Computed values

Compound; Space group; System; Functional; Remark; Result
4H-silicon carbide; -; boron–chlorine defect pair (BSi–ClC), 4H polytype, charge +1, spin 1/2, on the hexagonal site of C and the quasi-cubic site of Si, about C1 symmetry, nucleus: B with 3 C at 1.64 to 1.65 Å, part of the defect, 3.96 Å from the atom with the most spin; r2SCAN on HSE06 geometries; in a test radical the isotropic part was over 25% off the all-electron value; "isotropic hyperfine parameter a for ¹¹B 4.57 MHz; ¹¹B anisotropic hyperfine constant b (A∥ = a + 2b) 1.53 MHz"
alpha-Al2O3; R-3c; Cl on O's site next to Mg on Al's site, charge +1, spin 1/2, about C1 symmetry, nucleus: Al with 6 O at 1.82 to 2.03 Å, 1.86 Å from the atom with the most spin; DD-PBE0 on HSE06 geometries; this charge is never the stable one; "quadrupole coupling constant CQ(²⁷Al) -3.21 MHz; net spin within the atom's Voronoi cell -0.010 electrons"
cubic yttria; Ia3̄; aluminum–silicon defect pair (AlY–SiY), in its lowest form at each charge; HSE06; not checked against measurements; "formation enthalpy change ΔHf of the defect (q = +1, EF = E_VBM) at -1.5% hydrostatic volumetric strain -364 meV; formation enthalpy change ΔHf of the defect (q = +1, EF = E_VBM) at +1.5% hydrostatic volumetric strain 335 meV; ΔEf at -2% biaxial strain in the (001) plane, lowest-energy defect orientation, q = +1, EF = E_VBM -696 meV; ΔEf at +2% biaxial strain in the (001) plane, lowest-energy defect orientation, q = +1, EF = E_VBM 366 meV; strain-induced shift in formation energy for the lowest-energy defect orientation, uniaxial stress along [110], -1% strain, q = +1, EF = E_VBM -184 meV; strain-induced shift in formation energy for the lowest-energy defect orientation, uniaxial stress along [110], +1% strain, q = +1, EF = E_VBM 26 meV"
amorphous 2:1:1 indium-gallium-zinc oxide; -; "O atom (bonded to 2 In and 1 Zn; to 2 In and 2 Zn without the defect; 3.57 Å from the defect) at an O vacancy with one H 2.6 Å away (charge -1; as H on metal; the missing O was bonded to 2 In and 2 Zn; the metals nearest to the vacant site are Zn at 1.6 Å, In at 1.9 Å, In at 2.1 Å, Zn at 2.5 Å and Zn at 3.5 Å)"; LAK on r2SCAN geometries; "such values missed their lab check; a learned potential made the glass; metals trap two of the electrons, and in HSE06 such forms are almost never as stable as charge +1; the sign means little, as η is near 1"; ¹⁷O C_Q -5.00 MHz
AlH(CH₃)Cl adsorbed on RuAl(110) exposing both Al and Ru atoms; -; -; r2SCAN+rVV10//rev-vdW-DF2; "the same calculation in rev-vdW-DF2 missed its lab check on binding energies; the slab's lower magnetic state isn't used"; "ΔG_ads (harmonic approximation, 200 °C, 10 Pa) -1.97 eV; ΔG_ads (harmonic approximation, 300 °C, 10 Pa) -1.71 eV; ΔG_ads (harmonic approximation, 400 °C, 10 Pa) -1.46 eV"
amorphous 10:1:1 indium-gallium-zinc oxide; -; "O atom (bonded to 3 In and 1 Zn; 3.90 Å from the defect) at an O vacancy holding two H (charge +2; as one H on metal and a hydroxyl; the missing O was bonded to 2 Ga and 1 Zn; nearest metals Ga at 1.8 Å, Zn at 1.9 Å, Ga at 2.8 Å, Ga at 3.2 Å and In at 3.5 Å)"; r2SCAN; "not checked against measurements; a learned potential made the glass; without the cell's charged background, about 0.2 eV higher per unit of positive charge; with the core hole its sign may differ"; "initial-state oxygen 1s core-electron binding energy minus its mean value in the film without defects -0.40 eV; initial-state O 1s core-level binding energy shift relative to the same atom in the defect-free structure 0.06 eV"
AlHCl₂ adsorbed on the (101̄1) facet of Ni₂Al₃ with Al as the terminating layer; -; -; detailed balance with unit sticking on r2SCAN+rVV10//rev-vdW-DF2; the same calculation in rev-vdW-DF2 missed its lab check on binding energies; "lg(k_des/s⁻¹) at T = 200 °C -9.0; lg(k_des/s⁻¹) at T = 300 °C -4.6; lg(k_des/s⁻¹) at T = 400 °C -1.4"
Mg+Ge co-substituted rocksalt GaN (cation-site fractions: 16.7% Mg, 16.7% Ge); -; stress-free, one quasi-random Ga32Mg8Ge8N48 cell; r2SCAN+rVV10; not checked against measurements; a-axis lattice constant 4.218 Å
reaction MoCp(CO)2(NO)* → Mo(CO)2(NO)* + (Cp)* on Mo(110) precovered with 6.8 O per nm²; -; 1.75 nm² cell; optB88-vdW//rev-vdW-DF2; "the same calculation in rev-vdW-DF2 missed its lab check on clean surfaces' barriers; an adsorbed state may be short-lived; DFT didn't follow the whole path; the saddle is mainly another motion than the bond's breaking"; barrier height from the adsorbed reactant to the transition state 3.47 eV
BN; F-43m; recoiling N atom, bonded to 4 B, 184-atom cell at 0 K, kicked about 3° off [-1-1-1], 3° from pointing at a bonded neighbour, on a line that passes 0.1 Å from the B atom 1.6 Å ahead, one trajectory after a recoil of 97.2 eV; RPBE on r2SCAN geometries; "not checked against measurements; run without spin, though a magnetic state lies lower"; stored energy of the relaxed damage 19.53 eV
an O vacancy in amorphous Ga-Zn oxide (Ga:Zn = 5:1); -; -; HSE06; "a learned potential made the glass; not checked against measurements"; sample-to-sample standard deviation of the long-range migration barrier out of the deepest site, charge state +2 0.22 eV
MnCl₂ surface with (101̄4) orientation; -; reaction Mn* + 2 Cl* + 2 CNCH3(g) → Mn vacancy + MnCl2(CNCH3)2(g) at a top Mn atom (originally bonded to 5 Cl), 1.58 nm² cell; rev-vdW-DF2//r2SCAN+rVV10; not checked against measurements; ΔE_overall per atom removed 0.50 eV
amorphous In-Ga oxide (In:Ga = 2:1); -; "O atom (bonded to 1 In and 2 Ga; 1.99 Å from the defect) at interstitial H (charge +1; as a hydroxyl; nearest metals In at 2.6 Å, In at 2.8 Å, In at 2.8 Å, Ga at 3.3 Å and In at 3.6 Å)"; r2SCAN; "not checked against measurements; a learned potential made the glass; without the cell's charged background, about 0.2 eV higher per unit of positive charge; with the core hole its sign may differ"; "initial-state oxygen 1s core-electron binding energy minus its mean value in the film without defects -0.34 eV; initial-state O 1s core-level binding energy shift relative to the same atom in the defect-free structure -0.07 eV"
SiHCH₃(a) → CH₃(a) + SiH(a), CoSi₂(110), Co/Si termination; -; -; RPBE//rev-vdW-DF2; not checked against measurements; ΔE_rxn (species adsorbed separately) 0.02 eV
the gas-phase protolysis Co(EtCp)2 + HCl → Co(EtCp)Cl + EtCpH; -; EtCpH: 1-ethylcyclopentadiene; PBE0-D3(BJ) on a saddle from the learned potential OrbMol-v2; "not checked against measurements; DFT didn't confirm this saddle"; transition-state electronic energy relative to the separated reactants (doublet path, step 1 of 2) 49.4 kJ/mol
clean (0001) surface of β-Si₃N₄; -; "surface N atom (bonded to 2 Si, and to Si of the adsorbate; 0.2 Å below the adsorbate-free surface's top heavy atom; one of 2 alike) beside reacted Si2Cl6 (split into Cl4Si2 (on N and Si) and 2 × Cl (on Si)), coverage 0.67 per nm²"; r2SCAN+rVV10; "the surface is metastable, as it has a lower form; other products may be lower"; "N-Si bond distance 1.76 Å; length of the N-Si bond to the adsorbed species 1.74 Å"